PET-OMat-S (machine-learned potential) run on MgPbSSe in P4/mmm, #123 finished: B_0 = 54 GPa
PET-OMat-S (machine-learned potential) run on NbTi3N4 in R-3m, #166 finished: B_0 = 273 GPa
SevenNet-0 (machine-learned potential) run on CdHgSe2 in P3m1 finished: B_0 = 43 GPa
PBEsol run on AlNb in Cmmm, #65 finished: B_0 = 155 GPa
MACE-MPA-0 (machine-learned potential) run on Al3BSb2As2 in Pmm2, #25 finished: B_0 = 68 GPa
PET-MAD-S 1.6 (machine-learned potential) run on MgZnO2 in P3m1 finished: B_0 = 132 GPa
PET-OMat-S (machine-learned potential) run on Ru6W in I4/mmm, #139 finished: B_0 = 286 GPa
MACE-MPA-0 (machine-learned potential) run on ordered Si0.5Ge0.5 in Pmna, #53 finished: B_0 = 79 GPa
GFN1-xTB (tight binding) run on Ga4PN3 in P-43m, #215 finished: B_0 = 85 GPa
MACE-MPA-0 (machine-learned potential) run on AlGaNSb in Pmm2, #25 (remark: doubtful: it relaxed to a cell whose proportions differ from the given one's by over 8%) finished: B_0 = 79 GPa
PBEsol run on RbCs2I3 in I4/mmm, #139 finished: B_0 = 10 GPa
PBEsol run on GeTiO3 in Pm-3m, #221 finished: B_0 = 198 GPa
PET-OMat-S (machine-learned potential) run on Pb2MnSr in I4/mmm, #139 (remark: not the ground state) finished: B_0 = 27 GPa
rigid-ion Morse (force field) run on cubic strontium stannate in Pm-3m, #221 finished: B_0 = 155 GPa
SevenNet-l3i5 (machine-learned potential) run on CoNiAu2Sn4 in C2/m finished: B_0 = 94 GPa
PET-OMat-S (machine-learned potential) run on In3PAsSb in Imm2, #44 finished: B_0 = 46 GPa
PBEsol run on AlPt in R-3m, #166 finished: B_0 = 191 GPa
PBEsol run on LiO3Cl in Pnma, #62 finished: B_0 = 19 GPa
PBEsol run on W2TaTi in P4/mmm, #123 finished: B_0 = 234 GPa
PET-OMat-S (machine-learned potential) run on BaTiS2H2 in Pmm2 finished: B_0 = 74 GPa
MACE-MPA-0 (machine-learned potential) run on Mg4SSeTe2 in P3m1 finished: B_0 = 45 GPa
PET-MAD-S 1.6+D3(BJ) (machine-learned potential) run on Zr3Si3N8 in R-3m, #166 finished: B_0 = 237 GPa
MACE-MPA-0 (machine-learned potential) run on ReTiNb2 in P2/m, #10 finished: B_0 = 213 GPa
r2SCAN run on TaN (tantalum nitride) in P6_3mc, #186 finished: B_0 = 263 GPa; vs experiment: TaN (phase not stated): bulk modulus 288 GPa